* CrSi2-type NbGe2(10-10)/MgCu2-type ScNi2(110) stack: r2SCAN+rVV10 work of separation 4.04 J/m², shortest distance across 2.28 Å, contact potential -0.438 eV
* I4/m Nb5Te4(100) on Fm-3m CoSi2(110): r2SCAN+rVV10 work of separation 0.908 J/m², shortest distance across 2.52 Å, contact potential -0.922 eV
* film of CuPd(110) on BaWO4(001): r2SCAN+rVV10 (remark: this method failed a lab check: a work of adhesion's change between two substrates) work of separation 0.680 J/m², work of adhesion (at most twice the metal's surface energy) 0.683 J/m², contact angle 131 degrees
* cubic InP(111)B/cubic SrF2(111) stack, coincidence cell 2: r2SCAN+rVV10 work of separation 0.282 J/m², shortest distance across 3.33 Å, interface dipole 0.103 eV
* scheelite-type CaWO4(001)/cubic Si(100) stack: r2SCAN+rVV10 work of separation 0.995 J/m², shortest distance across 1.77 Å, interface dipole -1.64 eV
* Fm-3m Al(111) on P63/mmc Tc(0001): r2SCAN+rVV10 work of separation 4.76 J/m², shortest distance across 2.68 Å, contact potential -0.692 eV
* hexagonal AuSn(0001)/hexagonal Hf(0001) stack, coincidence cell 2: r2SCAN+rVV10 work of separation 3.06 J/m², shortest distance across 2.74 Å, contact potential -0.273 eV
* palmierite-type Ba3V2O8(0001)/monoclinic Ta2O5(100) stack: r2SCAN+rVV10 work of separation 0.409 J/m², shortest distance across 2.96 Å, interface dipole -0.193 eV
* Fm-3m ScSe(100) on Fm-3m ScAs(100): r2SCAN+rVV10 work of separation 1.73 J/m², shortest distance across 2.67 Å, contact potential -1.36 eV
* Pm-3m RuAl(100) on Pnma PbCl2(101), fit 2: r2SCAN+rVV10 (remark: this method failed a lab check: work of separation) work of separation 1.62 J/m²
* Fd-3m ScNi2(100) on Fm-3m TaN(100): r2SCAN+rVV10 work of separation 3.10 J/m², shortest distance across 1.85 Å, contact potential 0.702 eV
* rhombohedral CuRhO2(01-12)/cubic Si(100) stack: r2SCAN+rVV10 work of separation 2.54 J/m², shortest distance across 1.71 Å, interface dipole -0.169 eV
* loellingite FeAs2(010)/cubic SrO(100) stack, coincidence cell 2: r2SCAN+rVV10 work of separation 0.446 J/m², shortest distance across 3.29 Å, interface dipole 1.26 eV
* hexagonal CrSb(10-11)/orthorhombic ZrPtGe(001) stack: r2SCAN+rVV10 work of separation 2.71 J/m², shortest distance across 2.61 Å, contact potential -1.03 eV
* tetragonal AgGaS2(103)/layered LiNbO2(0001) stack: r2SCAN+rVV10 work of separation 0.788 J/m², shortest distance across 2.32 Å, interface dipole 4.09 eV
* face-centered cubic Pd(100)/PbFCl-type LaSF(101) stack, coincidence cell 3: r2SCAN+rVV10 (remark: this method failed a lab check: work of separation) work of separation 1.95 J/m²
* Fd-3m MgCu2(100) on Fm-3m BaO(100): r2SCAN+rVV10 (remark: this method failed a lab check: work of separation) work of separation 0.930 J/m²
* rhombohedral InSe(0001)/tetragonal Ba3In2O6(001) stack: r2SCAN+rVV10 work of separation 0.302 J/m², shortest distance across 3.18 Å, interface dipole 0.337 eV
* Fm-3m Al(110) on Pnma GeSe(100), fit 2: r2SCAN+rVV10 (remark: this method failed a lab check: work of separation) work of separation 0.782 J/m²
* orthorhombic Ni2Si(001)/half-Heusler ZrCoBi(110) stack: r2SCAN+rVV10 (remark: this method failed a lab check: work of separation) work of separation 3.03 J/m²
* body-centered cubic Nb(100)/cubic CaSe(100) stack: r2SCAN+rVV10 (remark: this method failed a lab check: work of separation) work of separation 1.18 J/m²
* hexagonal Cr2AlC(0001)/face-centered cubic Au(100) stack, coincidence cell 4: r2SCAN+rVV10 work of separation 3.81 J/m², shortest distance across 2.62 Å, contact potential -0.484 eV
* body-centered cubic Na(110)/β-Mn-type Mo3Al2C(100) stack, coincidence cell 3: r2SCAN+rVV10 work of separation 1.35 J/m², shortest distance across 2.53 Å, contact potential -1.42 eV
* tetragonal Sn(101)/hexagonal TiB2(10-11) stack: r2SCAN+rVV10 work of separation 1.96 J/m², shortest distance across 2.35 Å, contact potential -0.150 eV
* Fm-3m Au(111) on I41/a CaMoO4(112): r2SCAN+rVV10 (remark: this method failed a lab check: work of separation) work of separation 0.483 J/m²
* tetragonal NiF2(110)/NaCl-type KH(100) stack: r2SCAN+rVV10 work of separation 0.907 J/m², shortest distance across 1.64 Å, interface dipole 2.92 eV
* P-3m1 CaMg2As2(0001) on P63mc CdSe(0001)A: r2SCAN+rVV10 work of separation 1.09 J/m², shortest distance across 2.65 Å, interface dipole -0.834 eV
* cubic RbMnF3(110)/cubic GaAs(110) stack, coincidence cell 2: r2SCAN+rVV10 work of separation 0.824 J/m², shortest distance across 2.03 Å, interface dipole -0.885 eV
* P-4m2 InGaSb2(100) [zincblende (110)] on P2/c MgWO4(010): r2SCAN+rVV10 work of separation 0.259 J/m², shortest distance across 3.00 Å, interface dipole -0.121 eV
* full-Heusler Co2FeAl(110)/cubic GaN(110) stack: r2SCAN+rVV10 (remark: this method failed a lab check: work of separation) work of separation 2.20 J/m²
* rhombohedral NaScO2(10-14)/tetragonal SnO2(100) stack, coincidence cell 3: r2SCAN+rVV10 work of separation 1.18 J/m², shortest distance across 2.05 Å, interface dipole -2.03 eV
* orthorhombic SrCaGe(001)/hexagonal CdSe(10-10) stack: r2SCAN+rVV10 work of separation 1.13 J/m², shortest distance across 2.54 Å, interface dipole -1.86 eV